Computed values

| Crystal | Symmetry | Functional | Result |
|---|---|---|---|
| tetragonal BaRuCoAs2 | I-4m2 | DFT (LDA) | electronic DOS in a window of about ±0.2 eV centered on the Fermi energy 0.503 states/eV per atom |
| LiGeN | P63mc | DFT-r2SCAN | average κL at 300 K 12.96 W/m-K; in-plane (⊥ c) lattice thermal conductivity at 300 K 16.30 W/m-K; c-axis lattice thermal conductivity at 300 K 6.302 W/m-K; isotopically pure lattice thermal conductivity κ_pure at 300 K, averaged over x, y and z 13.63 W/m-K |